Calculated properties

| Compound | Space group | System | Theory | Remark | Result |
|---|---|---|---|---|---|
| orthorhombic Mg3PAs | Cmme | - | DFT (PBEsol) | - | theoretical band gap E_g 0.43 eV |
| orthorhombic InGa2AlP4 | Amm2 | -3% biaxial strain parallel to (100) | HSE06@PBE | - | theoretical direct band gap 1.662 eV |
| monoclinic YGaO3 | C2/m | - | DFT (PBEsol) | doubtful | formation energy from the elements -2.77 eV/atom |
| monoclinic GaAl2PAs2 | Cm | - | PBE0@PBE | - | theoretical direct band gap 2.914 eV |
| triclinic Na2Co3TaO8 | P1 | - | r2SCAN meta-GGA | - | theoretical band gap on the k-point mesh, which may exceed the true gap (0 if below 0.1 eV) 0.77 eV |
| monoclinic Ga6N5P | Cm | - | GFN1-xTB (tight binding) | - | Debye temperature from elastic constants 409.6 K |
| orthorhombic Ga6PAs3Sb2 | Pmm2 | - | DFT (PBE) | doubtful: it includes the strain energy of another functional's geometry | formation energy from the elements -0.24 eV/atom |
| L10 ZnPd | - | with the lattice vectors of FePd | DFT (PBE) | - | mean nearest-neighbour (NN) spacing 2.688 Å; ⟨d_NN⟩ (Zn site, 12-fold coordination) 2.695 Å |